crystal  space group  case  method  result
chalcopyrite cadmium silicon arsenide  -  +2% uniaxial strain along [001], other dimensions held  DFT-r2SCAN  hole mass (harmonic mean over directions) 0.152 m_e; energy relative to the unstrained cell 2.404 meV/atom; uniaxial stress, positive in tension 1.748 GPa
Li$_2$TiCl$_6$  No. 162  -  rev-vdW-DF2  volume 21.0 Å³ per atom